formula  symmetry  theory  result
Ca$_{2}$TaTe$_{4}$  No. 10  r2SCAN  magnetic moment per atom 0.0 μB/atom
CuHfO$_{3}$  No. 2  r2SCAN  calculated E$_{g}$ (direct) 0.70 eV